VNi5(110) slab [C2/m], 12.5 Å slab / r²SCAN / nearest-neighbor distance averaged over all atoms 2.412 angstrom / separation of the film's two opposite outermost atomic planes 11.32 angstrom / minimum distance between any two atoms 2.368 angstrom
Ca3Mg4Y2(10-10) slab [P-3m1], 9.5 Å slab / r²SCAN / nearest-neighbor distance averaged over all atoms 3.287 angstrom / separation of the film's two opposite outermost atomic planes 7.760 angstrom / minimum distance between any two atoms 3.181 angstrom
BaInTaO5, (110) film, about 11 Å thick, orientation given in the ordered crystal's axes, with calcium in place of the outermost barium / PBEsol / nearest-neighbor distance averaged over all atoms 2.015 angstrom / thickness between the outermost atoms 8.847 angstrom / distance from a substituted site to the nearest host atom in the film 2.223 angstrom
Sc3S2(11-20) slab [R-3m], 7.1 Å slab / r²SCAN / nearest-neighbor distance averaged over all atoms 2.497 angstrom / separation of the film's two opposite outermost atomic planes 5.703 angstrom / minimum distance between any two atoms 2.446 angstrom